First-principles data

Crystal, System, Method, Remark, Result
Al0.25Ga0.75N(0001)–Al2O3 interface structure, Al atom (bonded to 3 N at 1.87 to 1.93 Å; 1.9 Å from the defect's centre; 3.5 Å into the Al0.25Ga0.75N from the interface at the Ga face (0001) of Al0.25Ga0.75N) at an N vacancy (charge 0; spin moment 1 μB; 4.0 Å into the Al0.25Ga0.75N from the interface at the Ga face (0001) of Al0.25Ga0.75N) in a stack, r²SCAN ΔSCF on HSE06 geometries, "atoms' shifts narrowly missed their lab check; one small model of the interface; the glass has partly ordered; the mean of any spin-split line; includes a move of the unpaired electrons, which photoemission may not show; the frozen core made Al's shifts 12% off in test molecules", Al 2p chemical shift relative to the same atom in the absence of the defect 0.00 eV
α-aluminum(III) oxide, "C_Al-La_Al associate, charge +1, atom: Al with 6 O at 1.79 to 2.25 Å, 3.1 Å from the defect", PBEsol ΔSCF on r²SCAN geometries, "such values missed their lab check, which had only other elements", Al 2p binding energy shift with respect to the pristine bulk 0.62 eV